Computed values

Crystal	Space group	System	Method	Remark	Result
amorphous Ga-Zn-O with Ga:Zn = 1:2	-	O atom (of those within 4 Å) whose 1s level changes most at an O vacancy (charge 0)	r²SCAN with half a core hole	such values missed their lab check; a learned potential made the glass; some sites include a lasting rearrangement of the glass	O K-edge XANES onset at 0.25 Mb (mean of the 5 sites with 1 Ga and 3 Zn nearest neighbours, broadened by 1 eV, energy scale aligned to the measured ZnO peak) 531.53 eV; ⟨E_onset⟩ of the O K edge (mean of 8 sites coordinated to 4 Zn, σ_abs = 0.25 Mb, broadening 1 eV, aligned to exp. ZnO peak) 531.66 eV; mean O K-edge centroid energy for 28 sites (528–548 eV window, 1 eV broadening, calibrated against the experimental ZnO peak) 538.93 eV; spectral centre of mass of the O K-edge absorption (528 to 548 eV, 1 eV smearing, calibrated using the measured peak of ZnO, minimum among 28 sites) 538.36 eV; highest O K-edge XAS centroid among 28 sites (528–548 eV window, 1 eV broadening, aligned to the experimental peak of ZnO) 539.41 eV; dispersion (1 s.d.) of oxygen K-edge X-ray absorption centroids across 28 sites 0.21 eV
a 6-atom Zn cluster on bare Ge(100), with buckled dimers (p(2×2))	-	lowest form found, unreacted with the surface	r²SCAN+rVV10	this method missed its lab check	energy released per atom when isolated adatoms aggregate into the cluster (positive if exothermic) 0.32 eV; energy to remove one atom from the cluster as an isolated adatom 0.53 eV; energy per atom above the bulk-metal reference 0.11 eV; binding energy per atom relative to free atoms (positive = bound) 1.57 eV; fragmentation energy, N → 4 + 2 atoms, both fragments adsorbed 0.93 eV; fragmentation energy, N → 3 + 3 atoms, both fragments adsorbed 0.58 eV
diamond cubic Si	Fd-3m	Ga on Si's site next to S on Si's site, charge 0, spin 1/2, about C3v symmetry, nucleus: Ga with 3 Si at 2.38 Å and 1 S at 2.59 Å, part of the defect, 4.0 Å from the atom with the most spin	DD-PBE0 on HSE06 geometries	probably depends on the cell's size	site spin magnetisation (Voronoi-cell integration) 0.024 electrons
CH₃NC(CH₃)NCH₂ on the Al/Ru-terminated (110) surface of RuAl	-	-	rev-vdW-DF2	-	ΔZPE of adsorption 0.01 eV; net atoms-in-molecules (AIM) charge of the adsorbate -0.86 e; work function change upon adsorption at one adsorbate per 1.01 nm² -1.22 eV; highest-frequency harmonic mode of the adsorbate 3067 cm-1
the intermediate in the aqueous cleavage of the Si-O bond of Si(OSiH3)3-OH (a cluster model of SiO2) by F⁻ with NH4⁺	-	3 further explicit waters, etchant at 1 mol/L, its parts already together, associative path; at this point: adduct	ωB97M-V/SMD//B3LYP-D4	-	bond order (Wiberg) of the Si–O linkage to the departing fragment 0.69; IAO-derived charge of the silicon center 1.89 e; q_IAO(leaving O) -0.87 e; Wiberg bond index of the newly formed Si–F bond 0.48
m-hafnium(IV) oxide	-	Mn(Hf), charge state -2, 5 unpaired electrons, free-carrier scattering neglected, defect concentration 1 × 10²⁰ cm⁻³	PBEsol (partly with r²SCAN force constants) + T-matrix and Boltzmann transport	the same calculation in r2SCAN missed its lab check on dopants that give free carriers; leaves out scattering by the defect's spin or reorientation; the host's anharmonic force constants fit less well than usual	average phonon-defect scattering rate at 1.5 THz due to the mass difference only 0.53 ns⁻¹; average phonon-defect scattering rate at 2 THz due to the mass difference only 1.7 ns⁻¹; average phonon-defect scattering rate at 3 THz due to the mass difference only 9.8 ns⁻¹; average phonon-defect scattering rate at 4 THz due to the mass difference only 34 ns⁻¹; average phonon-defect scattering rate at 6 THz due to the mass difference only 49 ns⁻¹; average phonon-defect scattering rate at 8 THz due to the mass difference only 35 ns⁻¹
Sr/Hf co-substituted wurtzite AlN with cation-site fractions of 12.5% Sr and 12.5% Hf	-	stress-free, Al₃₆Sr₆Hf₆N₄₈ SQS supercell, one configuration	LDA	not checked against measurements	lattice parameter a 3.250 angstrom; unit-cell dimension along the c axis 5.115 angstrom
zinc-blende SiGe	F-43m	Fe on Si's site, an ordered alloy, charge 0, spin 2, about C3v symmetry, nucleus: Fe with 4 Ge at 2.42 to 2.47 Å, part of the defect and with the most spin	HSE06	transition-metal guests' couplings missed their lab check; the orbital term is left out, and may be large	smallest-magnitude eigenvalue of the iron-57 hyperfine A-tensor -5.73 MHz; ⁵⁷Fe principal HFCC (middle of the three by magnitude) -5.73 MHz; ⁵⁷Fe HFC tensor eigenvalue of greatest magnitude -8.56 MHz; core-polarization contribution to the ⁵⁷Fe isotropic hyperfine coupling constant -28.5 MHz